Computed values

DFT (r2SCAN) gives the (N_O + F_i) complex in alpha-quartz SiO2 (net spin moment: 1 μB for charge +1, 0 μB for charge 0) (remark: such values missed their lab check) an effective phonon energy (charge +1, along the +1/0 configuration coordinate) of 46 meV, a relaxation energy (charge 0, from the geometry of charge +1) of 1.48 eV, a Huang Rhys factor (charge 0, from the geometry of charge +1) of 24, an effective phonon energy (charge 0, along the +1/0 configuration coordinate) of 55 meV and an emission width at 0 K (electron capture at charge +1) of 0.76 eV.
hybrid DFT (HSE06) predicts that the point defect Fe_Si in sinoite (Si2N2O) (net spin moment: 3 μB for charge +1, 4 μB for charge 0) (remark: the spin is unsure; such values missed their lab check) has an effective phonon energy (charge +1, along the +1/0 configuration coordinate) of 49 meV, a relaxation energy (charge 0, from the geometry of charge +1) of 0.72 eV, a Huang Rhys factor (charge 0, from the geometry of charge +1) of 10, an effective phonon energy (charge 0, along the +1/0 configuration coordinate) of 56 meV and an emission width at 0 K (electron capture at charge +1) of 0.59 eV.
DD-r2SCAN predicts that the point defect Cl_O in monoclinic ZrO2 (P21/c) (O site, CN = 3 (Zr), d_avg = 2.09 Å, M = 1 μB (q = +2), 0 μB (q = +1)) (remark: one charge is never the lowest (negative U); such values missed their lab check) has an effective phonon energy (charge +2, along the +2/+1 configuration coordinate) of 29 meV, a relaxation energy (charge +1, from the geometry of charge +2) of 1.42 eV, a Huang Rhys factor (charge +1, from the geometry of charge +2) of 39, an effective phonon energy (charge +1, along the +2/+1 configuration coordinate) of 32 meV and an emission width at 0 K (electron capture at charge +2) of 0.57 eV.